Computed values

clean (100)-oriented TiN surface, reaction [C7H5O2]* + Ru(tmm)(CO)3 → [C7H5O2]Ru(tmm)(CO)2* + CO (Ru(tmm)(CO)3 = tricarbonyl(trimethylenemethane)ruthenium) at a full inhibitor layer of benzoic acid (bound by PhCOOH → C7H5O2* + ½ H2; 5.6 per nm²), less one molecule per cell,, supercell area of 1.78 nm²
functional: r2SCAN+rVV10
remark: not checked against measurements; from a constrained structure, not a true saddle
apparent activation energy relative to the separated reactants: 6.69 eV
activation energy Ea referenced to the adsorbed state: 7.12 eV

Ru (10-10), bare, reaction Hf(NMe2)4 → Hf(NMe2)3* + NMe2* (Hf(NMe2)4 = tetrakis(dimethylamido)hafnium) at a full inhibitor layer of (dimethylamino)trimethylsilane (bound by SiMe3(NMe2) → SiC5H14N* + ½ H2; 2.2 per nm²), supercell area of 0.92 nm²
functional: optB88-vdW//r2SCAN+rVV10
remark: not checked against measurements; an unconfirmed saddle; its electronic state is in doubt; r2SCAN+rVV10's magnetism here may be an artefact; the inhibitors move aside, over an unknown barrier
apparent activation energy relative to the separated reactants: 1.03 eV
shift of the transition-state energy by the inhibitor, inhibited less uninhibited surface, each at its best site: 4.53 eV

non-crystalline SiO₂ with 4.1 surface OH groups per square nanometer, reaction O-H* + AlH3(NMe3) → O-AlH2(NMe3)* + H2 (AlH3(NMe3) = trihydrido(trimethylamine)aluminium) at a full inhibitor layer of (dimethylamino)trimethylsilane (bound by SiMe3(NMe2) + H* → SiC3H9* + C2H7N; 2.8 per nm²), less one molecule per cell,, supercell area of 1.45 nm²
functional: HSE06-D3(BJ)//r2SCAN+rVV10
remark: not checked against measurements; one patch of a glass that a learned potential made; the slab has a lower form
apparent activation energy relative to the separated reactants: 0.23 eV
activation energy Ea referenced to the adsorbed state: 0.91 eV
shift of the transition-state energy by the inhibitor, inhibited less uninhibited surface, each at its best site: 0.99 eV
ΔE_rxn (separated reactants → adsorbed products): -1.49 eV
energy of the separated products relative to the separated reactants: -1.70 eV

W (110), bare, reaction SiH2(NEt2)2 → SiH2(NEt2)* + NEt2* (SiH2(NEt2)2 = bis(diethylamino)silane) at a full inhibitor layer of butanethiol (bound by BuSH → C4H9S* + ½ H2; 6.1 per nm²), less one molecule per cell,, supercell area of 1.48 nm²
functional: optB88-vdW//r2SCAN+rVV10
remark: not checked against measurements; the inhibitors move aside, over an unknown barrier; the reference layer relaxed to a lower form; the top may be a constrained point on the way into the layer
apparent activation energy relative to the separated reactants: 2.64 eV
shift of the transition-state energy by the inhibitor, inhibited less uninhibited surface, each at its best site: 5.66 eV

Cu (111), bare, reaction Hf(NMe2)4 → Hf(NMe2)3* + NMe2* (Hf(NMe2)4 = tetrakis(dimethylamido)hafnium) at a full inhibitor layer of isopropanol (bound by iPrOH → C3H7O* + ½ H2; 3.4 per nm²), supercell area of 1.48 nm²
functional: rev-vdW-DF2//r2SCAN+rVV10
remark: not checked against measurements; from a constrained structure, not a true saddle; the inhibitors move aside, over an unknown barrier
apparent activation energy relative to the separated reactants: 1.81 eV
activation energy Ea referenced to the adsorbed state: 2.28 eV

amorphous HfO2 with 6.7 OH per nm², reaction O-H* + HfCl4 → O-HfCl3* + HCl at a full inhibitor layer of phenylphosphonic acid (bound by PhPO3H2 + OH* → PC6H5O3* + H* + H2O; 3.3 per nm²), less one molecule per cell,, 1.19 nm² cell
functional: HSE06-D3(BJ)//r2SCAN+rVV10
remark: not checked against measurements; from a constrained structure, not a true saddle; one patch of a glass that a learned potential made; the true top may be higher
apparent activation energy relative to the separated reactants: -0.39 eV
activation energy Ea referenced to the adsorbed state: 1.27 eV
shift of the transition-state energy by the inhibitor, inhibited less uninhibited surface, each at its best site: 1.38 eV